Formula & Space group & Case & Functional & Result \\
\hline
Mo$_{2}$CoS$_{4}$ (010) surface & C2/m & 8.0 Å thick layer & PBE & ⟨d$_{NN}$⟩ 2.282 Å; film thickness t from the outermost nuclear positions 6.915 Å; closest atom–atom distance 2.136 Å \\
TaW & Cmmm & hafnium dopant on a tantalum site (Hf$_{Ta}$), 1 of 16 replaced & PBEsol & density of states N(E) averaged over approximately E$_{F}$ ± 0.4 eV 0.766 states/eV per atom \\